DFT results

BaLaMg4Cu18 [P-6m2], compare: mixture
functional: PBEsol
PBEsol equilibrium volume: 14.67 Å^3/atom
energy of formation ΔEf (GGA-PBEsol): -0.095 eV/atom

Co7Zn4Si [Immm]
functional: r2SCAN
G: 75 GPa
Young's modulus: 197 GPa

ZrMnGe [Pnma]
functional: r2SCAN
maximum local magnetic moment: 3.46 Bohr magnetons
μ0M: 0.00 T
magnitude of the spin polarisation P at the Fermi energy: 0.00 %
energy change from FM to the most stable non-FM ordering: -47 meV per magnetic atom

o-Zr3N4, (101) face
functional: r2SCAN
surface energy σ: 1.71 J/m²

V7Te10 [P-1]
functional: r2SCAN+rVV10
mass density: 6.48 g/cm3
decomposition energy (negative if stable): 13 meV per atom
cohesive energy: 4.08 eV/atom
DOS(EF): 0.40 per eV per atom

KYNb2Cl12 [P4/mcc]
functional: G0W0 with spin-orbit coupling
computed Eg: 3.52 eV

NiGaGe [R-3m]
functional: r2SCAN
decomposition energy (negative if stable): 40 meV per atom
DOS(EF): 0.32 per eV per atom

Cs2LiAgTe2 [P-4m2]
functional: HSE06+D3
mean atomic volume: 32.4 Å^3/atom